First-principles data

Compound & Case & Theory & Remark & Shortest distance from the molecule's Cl to the surface's H [Å] & Shortest distance from the molecule's O to the surface's H [Å] & Shortest distance from the molecule's Mo to the surface's O [Å] & Height of the precursor Mo atom above the topmost heavy atom of the undisturbed layer [Å] & net Bader charge of the adsorbed molecule [e] \\
\hline
amorphous HfO2 with 6.7 OH per nm² & MoO2Cl2 adsorbed on a full inhibitor layer of butanethiol (bound by BuSH + OH* → C4H9S* + H2O; 3.3 per nm²), less one molecule per cell,, 1.19 nm² cell & r²SCAN+rVV10 & one patch of a glass that a learned potential made & 2.33 & 1.90 & 2.14 & -0.1 & -0.15 \\